{"compound": "MgZr2Pt", "space_group": "P4mm", "system": "neutral vacancy on the Zr sublattice (13-fold site), 32-site supercell, all Δμ = 0 relative to the elemental phases", "method": "r2SCAN+SOC", "remark": "doubtful: it includes the strain energy of another functional's geometry", "defect formation enthalpy ΔHf [eV]": 3.61}
{"compound": "UNi2Al3", "space_group": "Cmmm", "method": "SOGGA11", "remark": "doubtful: the run may have ended in a false, metastable or unconverged electronic or spin state", "mean density of states in a window of roughly ±0.4 eV centred on EF [states/eV per atom]": 1.375, "largest local spin magnetic moment μ_spin [μ_B]": 0.001}
{"compound": "ZrSnS4", "space_group": "Pmn21", "system": "isolated sheet, 2-layer slab", "method": "LDA", "valence band maximum below the vacuum level [eV]": 6.71}
{"compound": "SrMg2Rh2", "space_group": "I4/mmm", "system": "neutral H interstitial, 25-atom cell, from the pure elements", "method": "HSE06", "remark": "doubtful: it includes the strain energy of another functional's geometry", "defect formation enthalpy ΔHf [eV]": -0.69}
{"compound": "CuBSSe", "space_group": "Cc", "system": "(010) slab, 10.8 Å thick film", "method": "HISS", "calculated bandgap energy [eV]": 2.73}
{"compound": "Ca2CuZn4Si3", "space_group": "C222", "system": "Sn substituting for Si (4-fold site), substituted fraction x = 1/9", "method": "PET-OMat-S (machine-learned potential)", "ΔE_sub [eV]": -0.07}
{"compound": "Fe4Al3", "system": "(001) film, about 10 Å thick ({100} on the underlying cubic axes), with In for the outermost Al", "method": "HISS", "mean density of states in a window of roughly ±0.2 eV centred on EF [states/eV per atom]": 0.350, "spin polarisation near the Fermi level [%]": -9.80, "largest local spin magnetic moment μ_spin [μ_B]": 3.025}
{"compound": "Mg3Sc4Cu", "space_group": "P4/mmm", "method": "HSE06", "mean density of states in a window of roughly ±0.4 eV centred on EF [states/eV per atom]": 0.605}
{"compound": "Ti3Sb", "space_group": "I4/mcm", "system": "(101) slab, 9.3 Å thick film", "method": "HISS", "work function [eV]": 3.60}
{"compound": "ordered Si0.5Ge0.5", "space_group": "C2", "system": "neutral vacancy on the Ge sublattice (site 2 of 3), supercell of 30 atoms", "method": "r2SCAN", "calculated largest spacing between adjacent energy levels near the Fermi level [eV]": 0.238, "calculated E_gap (HOMO-LUMO) [eV]": 0.000, "experimental value": "Si0.5Ge0.5 (alloy, amorphous): optical gap 1.45 eV (film, hydrogenated a-Si,Ge:H, about 50 at.% Ge, glow discharge, Tauc plot)"}
{"compound": "HfZrIr2Sn2", "space_group": "Pmn21", "method": "r2SCAN", "V/N [Å^3/atom]": 19.5}
{"compound": "Ga4BAs4Sb", "space_group": "R3m", "method": "r2SCAN+SOC", "remark": "doubtful: it includes the strain energy of another functional's geometry", "formation energy per atom [eV per atom]": -0.17}